DFT results

At the r²SCAN level, an indium substitutional (In_{Cu}) in fcc Cu (substituted fraction x = 1/27) shows a lattice constant a of 3.614 Å, a mean distance from the doped site to its 12 nearest neighbours of 2.614 Å and a change in volume per atom of 3.079 %. According to r²SCAN, the (010) surface of Tl2Te3 in C2/c (d_slab = 9.7 Å) has a mean distance to the nearest neighbour of 3.053 Å, a distance between the film's outermost nuclei of 8.005 Å and a shortest distance between two atoms of 2.798 Å. At the AM05 level, PdNiCo6 in Pmm2 shows a density of states within about 0.4 eV of the Fermi level of 1.048 states/eV per atom, a spin polarisation near the Fermi level of -52.34 % and a largest spin moment on one atom of 1.621 μB. According to optB88-vdW, a 2D sheet of MnCa2I6 in R-3 (layer count 1) has an ionization potential of 6.1 eV. At the r²SCAN level, the (100) surface of Zn2IrTa in I-4m2 (d_slab = 10.4 Å) shows a surface energy of 2.1 J/m². According to PET-OMAD-S (machine-learned potential), beta-RbSiH3 (remark: without LO-TO splitting) has a highest zone-center phonon frequency of 1855 cm⁻¹. At the HSE06 level, the (110) surface of ZnPdZrMg in F-43m (d_slab = 13.7 Å) shows a density of states within about 0.2 eV of the Fermi level of 0.426 states/eV per atom. At the HSE12s level, the (101) surface of LaMg3Ca2 in P4/mmm (d_slab = 11.1 Å) shows a density of states within about 0.2 eV of the Fermi level of 0.926 states/eV per atom. According to LDA, the (100) surface of PtPdCaGe2 in P4/nmm (d_slab = 8.6 Å) (remark: doubtful: it includes the strain energy of another functional's geometry) has a surface energy of 1.3 J/m². At the r2SCAN+SOC level, the (100) surface of Y4NbN5 in I4 (11.2 Å film) shows a density of states within about 0.2 eV of the Fermi level of 0.270 states/eV per atom. At the BEEF-vdW level, copper replacing nickel (Cu_{Ni}) in NiVBaAs2 in I-4m2 (substituted fraction x = 1/5) shows a density of states within about 0.4 eV of the Fermi level of 0.476 states/eV per atom, a spin polarisation near the Fermi level of 50.39 %, a net spin moment of the cell of 5.986 μB and a largest spin moment on one atom of 1.362 μB. According to PBEsol, the (110) surface of PtSnGe in F-43m (d_slab = 6.6 Å) has a work function of 4.6 eV. At the PBEsol level, Au substituting for Rh in ScMnRh2 in Fm-3m (1 in 16) (remark: doubtful) shows a net spin moment of the cell of 36.06 μB. At the r2SCAN+SOC level, the (110) surface of Y5PtZn4 in P4/mmm (7.5 Å film) (remark: doubtful: it includes the strain energy of another functional's geometry) shows a surface energy of 1.2 J/m². At the r²SCAN level, the (110) surface of NbV4Fe5 in P4/mmm (4.0 Å film) (remark: doubtful) shows a net magnetic moment of 0.1 μB per atom. According to r²SCAN, scandium replacing zirconium (Sc_{Zr}) (next to 3 S and 3 Se) in a sheet of TiZr2S3Se3 (substituted fraction x = 1/6) (remark: doubtful) has a substitution energy of 0.2 eV.